r2SCAN predicts that trigonal NaSbTeO6 (P-31c) has an electric field gradient (EFG) Vzz at sodium nuclei of -0.22 ×10²¹ V/m², an asymmetry parameter of the electric field gradient at Na of 0.00, a size of the Na NMR quadrupolar coupling CQ of 0.544 MHz, a maximum sodium nuclear quadrupole resonance (NQR) frequency of 0.272 MHz, an electric field gradient (EFG) Vzz at antimony nuclei of 6.01 ×10²¹ V/m² and an asymmetry parameter of the electric field gradient at Sb of 0.00.
r2SCAN gives monoclinic InBeRbF6 (P2_1/m) an electric field gradient (EFG) Vzz at rubidium nuclei of 1.78 ×10²¹ V/m², an asymmetry parameter of the electric field gradient at Rb of 0.50, a size of the Rb NMR quadrupolar coupling CQ of 5.74 MHz, a maximum rubidium nuclear quadrupole resonance (NQR) frequency of 2.98 MHz, an electric field gradient (EFG) Vzz at beryllium nuclei of 0.133 ×10²¹ V/m² and an asymmetry parameter of the electric field gradient at Be of 0.72.
r²SCAN+rVV10 predicts that tetragonal Cs2SbBr5 (I4mm) has an electric field gradient (EFG) Vzz at cesium nuclei of 2.96 ×10²¹ V/m², an asymmetry parameter of the electric field gradient at Cs of 0.12, a size of the Cs NMR quadrupolar coupling CQ of 0.246 MHz, a maximum cesium nuclear quadrupole resonance (NQR) frequency of 0.053 MHz, an electric field gradient (EFG) Vzz at antimony nuclei of -14.0 ×10²¹ V/m² and an asymmetry parameter of the electric field gradient at Sb of 0.00.
r²SCAN+rVV10 gives BaCaIn2Cl6 (R3) an electric field gradient (EFG) Vzz at barium nuclei of 9.99 ×10²¹ V/m², an asymmetry parameter of the electric field gradient at Ba of 0.00, a size of the Ba NMR quadrupolar coupling CQ of 57.0 MHz, a maximum barium nuclear quadrupole resonance (NQR) frequency of 28.5 MHz, an electric field gradient (EFG) Vzz at calcium nuclei of 0.93 ×10²¹ V/m² and an asymmetry parameter of the electric field gradient at Ca of 0.00.
r²SCAN+rVV10 predicts that orthorhombic Bi2Ca5As2 (Cmce) has an electric field gradient (EFG) Vzz at bismuth nuclei of -65.3 ×10²¹ V/m², an asymmetry parameter of the electric field gradient at Bi of 0.85, a size of the Bi NMR quadrupolar coupling CQ of 667 MHz, a maximum bismuth nuclear quadrupole resonance (NQR) frequency of 104 MHz, an electric field gradient (EFG) Vzz at arsenic nuclei of -2.79 ×10²¹ V/m² and an asymmetry parameter of the electric field gradient at As of 0.77.
r2SCAN gives monoclinic Al3BN4 (Cm) an electric field gradient (EFG) Vzz at boron nuclei of -0.81 ×10²¹ V/m², an asymmetry parameter of the electric field gradient at B of 0.51, a size of the B NMR quadrupolar coupling CQ of 0.792 MHz and a maximum boron nuclear quadrupole resonance (NQR) frequency of 0.412 MHz.
r²SCAN+rVV10 gives RbCrP2Se2S5 (C2) an electric field gradient (EFG) Vzz at rubidium nuclei of 2.89 ×10²¹ V/m², an asymmetry parameter of the electric field gradient at Rb of 0.49, a size of the Rb NMR quadrupolar coupling CQ of 9.32 MHz, a maximum rubidium nuclear quadrupole resonance (NQR) frequency of 4.84 MHz, an electric field gradient (EFG) Vzz at chromium nuclei of -0.165 ×10²¹ V/m² and an asymmetry parameter of the electric field gradient at Cr of 0.03.
r2SCAN predicts that rhombohedral RuY3O6 (R-3) has an electric field gradient (EFG) Vzz at yttrium nuclei of -3.56 ×10²¹ V/m² and an asymmetry parameter of the electric field gradient at Y of 0.85.
r2SCAN predicts that trigonal MoTaKO6 (P3) has an electric field gradient (EFG) Vzz at potassium nuclei of -0.91 ×10²¹ V/m², an asymmetry parameter of the electric field gradient at K of 0.00, a size of the K NMR quadrupolar coupling CQ of 1.33 MHz, a maximum potassium nuclear quadrupole resonance (NQR) frequency of 0.666 MHz, an electric field gradient (EFG) Vzz at tantalum nuclei of 15.4 ×10²¹ V/m² and an asymmetry parameter of the electric field gradient at Ta of 0.00.
r2SCAN gives InGa2N3 (Cmc21) an electric field gradient (EFG) Vzz at indium nuclei of 2.53 ×10²¹ V/m², an asymmetry parameter of the electric field gradient at In of 0.21, a size of the In NMR quadrupolar coupling CQ of 47.2 MHz, a maximum indium nuclear quadrupole resonance (NQR) frequency of 7.85 MHz, an electric field gradient (EFG) Vzz at gallium nuclei of 0.53 ×10²¹ V/m² and an asymmetry parameter of the electric field gradient at Ga of 0.40.
r2SCAN predicts that LaNiPdSnSb (P4/nmm) has an electric field gradient (EFG) Vzz at tin nuclei of -14.9 ×10²¹ V/m², an asymmetry parameter of the electric field gradient at Sn of 0.00, an electric field gradient (EFG) Vzz at antimony nuclei of 4.53 ×10²¹ V/m², an asymmetry parameter of the electric field gradient at Sb of 0.00, a size of the Sb NMR quadrupolar coupling CQ of 59.4 MHz and a maximum antimony nuclear quadrupole resonance (NQR) frequency of 17.8 MHz.
r2SCAN predicts that tetragonal Nb3Si (I-4) has an electric field gradient (EFG) Vzz at silicon nuclei of 2.31 ×10²¹ V/m² and an asymmetry parameter of the electric field gradient at Si of 0.27.
r2SCAN predicts that NaHgPO4 (Cmcm) has an electric field gradient (EFG) Vzz at sodium nuclei of -0.63 ×10²¹ V/m², an asymmetry parameter of the electric field gradient at Na of 0.97, a size of the Na NMR quadrupolar coupling CQ of 1.59 MHz, a maximum sodium nuclear quadrupole resonance (NQR) frequency of 0.913 MHz, an electric field gradient (EFG) Vzz at phosphorus nuclei of -2.39 ×10²¹ V/m² and an asymmetry parameter of the electric field gradient at P of 0.90.
r²SCAN+rVV10 gives triclinic C9H7FO4 (P-1) an electric field gradient (EFG) Vzz at fluorine nuclei of 27.8 ×10²¹ V/m² and an asymmetry parameter of the electric field gradient at F of 0.24.
r2SCAN gives rhombohedral Cu2RhMgSc4 (R-3m) an electric field gradient (EFG) Vzz at magnesium nuclei of -0.92 ×10²¹ V/m², an asymmetry parameter of the electric field gradient at Mg of 0.00, a size of the Mg NMR quadrupolar coupling CQ of 4.40 MHz, a maximum magnesium nuclear quadrupole resonance (NQR) frequency of 1.32 MHz, an electric field gradient (EFG) Vzz at rhodium nuclei of 4.28 ×10²¹ V/m² and an asymmetry parameter of the electric field gradient at Rh of 0.00.
r2SCAN predicts that tetragonal Rh8Mg (I4/mmm) has an electric field gradient (EFG) Vzz at magnesium nuclei of 0.12 ×10²¹ V/m², an asymmetry parameter of the electric field gradient at Mg of 0.00, a size of the Mg NMR quadrupolar coupling CQ of 0.561 MHz and a maximum magnesium nuclear quadrupole resonance (NQR) frequency of 0.168 MHz.